ordered PtS0.5Se1.5 (P3m1), Te_Se (site 1 of 3), 1/12 substitution by optB88-vdW (remark: doubtful: it includes the strain energy of another functional's geometry) => substitutional energy 0.24 eV
half-Heusler MgLiP, As_P, 1/16 substitution by r2SCAN => substitutional energy 0.04 eV
6H-carborundum, B_C (site 2 of 3), 1/24 substitution by PBE (remark: doubtful) => substitutional energy 2.11 eV
MoSeTe (P-6m2), As_Se, 1/8 substitution by PBE (remark: doubtful: it includes the strain energy of another functional's geometry) => substitutional energy 1.21 eV
Co6MoTa (P4/mmm), Ti_Ta, 1/4 substitution by r2SCAN (remark: doubtful: it includes the strain energy of another functional's geometry) => substitutional energy -0.34 eV
manganese monosulfide (R-3m), Sb_Mn, 1/14 substitution by SCAN (remark: doubtful: it includes the strain energy of another functional's geometry) => substitutional energy 3.67 eV
AuPd6Mg (P4/mmm), Ni_Pd (next to 4 Au and 8 Pd), 1/24 substitution by PET-OMat-S (machine-learned potential) => substitutional energy 0.42 eV
Zn3Cd2MgO6 (Cm), Sn_Cd (site 2 of 2), 1/6 substitution by revPBE+D3(BJ) (remark: doubtful: it includes the strain energy of another functional's geometry) => substitutional energy -0.60 eV
TiZrSr2O6 (I4/m), Y_Zr, 1/4 substitution by PBEsol => substitutional energy 2.96 eV
Na3AsSe3 (P213), I_Se, 1/12 substitution by PBEsol => substitutional energy -0.08 eV
L12 NbZn3 (Pm-3m), Al substituting for Zn, 1 in 24 by PBEsol => substitutional energy -0.68 eV
InB3P2Sb2 (R3m), Sn substituting for In, 1 in 4 by PW91 (remark: doubtful: it includes the strain energy of another functional's geometry) => substitutional energy 0.77 eV